{"formula": "Fe6GaAl", "sg": "P4/mmm", "case": "(100) surface, ending in Fe2GaAl over 4 Fe", "xc": "r2SCAN", "work function Φ [eV]": 4.59}
{"formula": "orthorhombic La2RhAu(001) surface", "sg": "Amm2", "case": "La termination above Rh", "xc": "r2SCAN", "work function Φ [eV]": 2.49}
{"formula": "orthorhombic Ti3ZnO(010) surface", "sg": "Cmcm", "case": "2 Ti termination above Ti", "xc": "r2SCAN", "work function Φ [eV]": 4.25}
{"formula": "tetragonal SrIrIn5(001) surface", "sg": "P4/mmm", "case": "2 In termination above Ir", "xc": "r2SCAN", "work function Φ [eV]": 3.90}
{"formula": "tetragonal Ta2W(001) surface", "sg": "I4/mmm", "case": "Ta termination above W", "xc": "r2SCAN", "work function Φ [eV]": 3.97}
{"formula": "ErCoC2", "sg": "Amm2", "case": "(011) surface, ending in Er over C", "xc": "r2SCAN", "work function Φ [eV]": 2.04}
{"formula": "tetragonal Co2RhPt(001) surface", "sg": "P4/mmm", "case": "2 Co termination above RhPt", "xc": "r2SCAN", "work function Φ [eV]": 4.32}
{"formula": "orthorhombic Y3Ge5(031) surface", "case": "Ge termination above Ge and Ge", "xc": "r2SCAN", "work function Φ [eV]": 4.05}
{"formula": "CuAu-type NiPt(100) surface", "case": "Ni termination above Pt", "xc": "r2SCAN", "work function Φ [eV]": 4.25}
{"formula": "tetragonal Sc5Co4Ni(001) surface", "sg": "P4/mmm", "case": "Sc termination above Co", "xc": "r2SCAN", "work function Φ [eV]": 3.47}
{"formula": "tetragonal CaNiZnSi2(001) surface", "sg": "I-4m2", "case": "half a layer of Si termination above NiZn", "xc": "r2SCAN", "work function Φ [eV]": 4.70}
{"formula": "rhombohedral Ca2LaAg2Al7(10-11) surface", "sg": "R-3m", "case": "Ag termination above 2 Al", "xc": "r2SCAN", "work function Φ [eV]": 4.24}